Computed values

formula  space group  case  method  remark  result
CH3CH(CH3)OH* → CH3CH(CH3)O* + H* on Mo(110) precovered with 5.3 I/nm²  -  lateral cell area: 1.12 nm²  harmonic transition-state theory on optB88-vdW//rev-vdW-DF2  the same calculation in rev-vdW-DF2 missed its lab check on clean surfaces' barriers; may be too fast, as any rise to the separated fragments isn't counted  log10 of the forward rate constant in s⁻¹ (200 °C) 8.7; log10 of the forward rate constant in s⁻¹ (300 °C) 9.4; log10 of the forward rate constant in s⁻¹ (400 °C) 9.9
P substituting for Si at the (211) twin boundary in C11b MoSi2  -  substituting for Si 1.2 Å from the boundary plane, one solute atom per 0.85 nm²  r2SCAN meta-GGA  not checked against measurements  segregation energy from a substitutional site in bulk MoSi2 (negative if bound) -0.35 eV
HfO2  Pca21  C on O's site next to C on O's site, charge -1, spin 1/2, on the O site with 4 Hf at a mean 2.18 Å and the O site with 4 Hf at a mean 2.18 Å, about C1 symmetry, nucleus: Hf with 6 O at 2.05 to 2.27 Å and 1 C at 2.33 Å, 3.56 Å from the atom with the most spin  PBEsol on HSE06 geometries  the electron may be partly the host's own  net spin on the atom (in its Voronoi cell) 0.053 electrons
bixbyite indium sesquioxide  -  Be_In center, charge 0, spin 1/2, on the In site with 6 O at a mean 2.19 Å, about C1 symmetry, nucleus: Be with 3 O at 1.60 to 1.66 Å, part of the defect, 2.99 Å from the atom with the most spin  HSE06 hybrid DFT  a lower, rearranged state exists  principal ⁹Be hyperfine value (smallest in size) -0.26 MHz; principal ⁹Be hyperfine value (middle in size) 0.77 MHz; principal ⁹Be hyperfine value (largest in size) 0.91 MHz
wurtzite ZnO  P63mc  K on Zn's site, charge 0, spin 1/2, about Cs symmetry  HSE06 hybrid DFT  -  net spin on all the K atoms 0.02 electrons; net spin on all the O atoms 0.97 electrons; net spin on all the Zn atoms 0.01 electrons
a-SiO2 with a free-OH surface coverage of 1.4 groups/nm²  -  etch step (*O)2SiF2 + HF(g) + H2O(g) → (*O)SiF3 + *OH + H2O(g) (HF breaking the Si-O back bond, with H2O as the proton's relay; once the site has reacted with 1 HF), Si center, neighbors before reaction F (1.58 Å), F (1.58 Å), O (1.59 Å) and O (1.60 Å), scission of the 1.60 Å bond, 1.45 nm² cell  HSE06-D3(BJ)//r²SCAN+rVV10  one patch of a glass that a learned potential made; one site of one small amorphous model; the surface is metastable, as it has a lower form  theoretical gap of the thin slab with its surface states (before the step) 7.01 eV; highest occupied level of the slab (before the step, relative to vacuum) -9.08 eV; lowest unoccupied level of the slab (before the step, relative to vacuum) -2.07 eV; theoretical gap of the thin slab with its surface states (after the step, with any gaseous product gone) 7.09 eV; highest occupied level of the slab (after the step, with any gaseous product gone, relative to vacuum) -9.07 eV; lowest unoccupied level of the slab (after the step, with any gaseous product gone, relative to vacuum) -1.98 eV
zinc-blende gallium(III) phosphide  F-43m  Mo_Ga center, charge-state-specific ground-state geometry  HSE06 hybrid DFT  not checked against measurements  change in formation energy at a hydrostatic volume change of -1.5% (charge -1, Fermi level at the valence band top) 8 meV; change in formation energy at a hydrostatic volume change of +1.5% (charge -1, Fermi level at the valence band top) -7 meV; change in formation energy at -2% biaxial strain in the (001) plane in the most favourable orientation (charge -1, Fermi level at the valence band top) -76 meV; change in formation energy at +2% biaxial strain in the (001) plane in the most favourable orientation (charge -1, Fermi level at the valence band top) -152 meV; change in formation energy at -1% strain under uniaxial stress along [110] in the most favourable orientation (charge -1, Fermi level at the valence band top) -58 meV; change in formation energy at +1% strain under uniaxial stress along [110] in the most favourable orientation (charge -1, Fermi level at the valence band top) -38 meV
Ge(111), with one H on each top Ge atom  -  etch step (*Ge)GeF3 + H(g) → *Ge• + GeHF3(g) (H• breaking the last Ge-Ge back bond), 1.25 nm² cell  HSE06-D3(BJ)//r²SCAN+rVV10 with a ωB97M-V cluster correction  not checked against measurements  reaction energy (from the separated reactants to the separated products) -0.73 eV; reaction energy (from the separated reactants to the adsorbed products, before desorption) -1.02 eV; desorption energy of the gaseous product 0.30 eV
amorphous oxide of In and Ga in the atomic ratio 1:1  -  In atom (with a share of the trapped electrons; neighbours O at 2.09, 2.22, 2.24 and 2.27 Å; nearest metal Ga at 2.66 Å; 2.82 Å from the defect) at an O vacancy holding one H (charge -1; as H on metal; the missing O was bonded to 1 In and 2 Ga; nearest metals Ga at 2.0 Å, Ga at 2.2 Å, In at 2.3 Å, In at 2.8 Å and In at 3.5 Å)  HSE06 on r²SCAN geometries  such values missed their lab check, which had only other elements; a learned potential made the glass; metals trap two of the electrons, and in HSE06 such forms are almost never as stable as charge +1; includes a lasting rearrangement of the glass  quadrupole coupling C_Q of ¹¹⁵In -227 MHz; field-gradient asymmetry η 0.26
bare β-Si3N4(0001)  -  Cl atom (bonded to Si; Cl-Si 2.09 Å; one of 2 alike) of intact adsorbed Si2Cl6, coverage 0.67 per nm²  PBEsol ΔSCF on r²SCAN+rVV10 geometries  its lab check passed, but had no case like this; the surface is metastable, as it has a lower form; partly dissociated, with a bond stretched by over 18%; at best metastable, as a reacted form is lower  core-level Cl 2p3/2 binding energy (from the vacuum level of the adsorbate-free surface, calibrated to one measured line) 204.74 eV
amorphous oxide of Ga and Zn in the atomic ratio 1:2  -  O atom (bonded to 1 Ga and 2 Zn; 3.47 Å from the defect) at an O vacancy (charge +2; the missing O was bonded to 1 Ga and 3 Zn; nearest metals Zn at 2.5 Å, Zn at 2.7 Å, Zn at 2.8 Å, Zn at 2.9 Å and Ga at 3.0 Å)  HSE06 on r²SCAN geometries  such values missed their lab check; a learned potential made the glass; includes a lasting rearrangement of the glass  quadrupole coupling C_Q of ¹⁷O 5.12 MHz
clean Ru(0001)  -  surface Ru atom (bonded to 9 Ru, and to C of the adsorbate; level with the adsorbate-free surface's top heavy atom; one of 2 alike) beside intact adsorbed CoCp2, adsorbate coverage of 0.99 per nm²  RPBE ΔSCF on r²SCAN+rVV10 geometries  its lab check passed, but had no case like this; may be in another magnetic state  core-level Ru 3d5/2 binding energy (from the Fermi level, calibrated to one measured line) 279.55 eV; core-level Ru 3d5/2 binding-energy shift (relative to the substrate's own line) -0.44 eV